Computed values

Pt2Ag5Au5 (Pmmm), 1 + 1 superlattice by EAM (force field) => volume 16.4 Å³ per atom
samarium indium telluride (SmInTe2) (R-3m) by PBEsol+SOC => density of states within about 0.4 eV of the Fermi level 2.141 states/eV per atom, largest spin moment on one atom 5.353 μB, largest orbital moment on one atom, in size 2.077 μB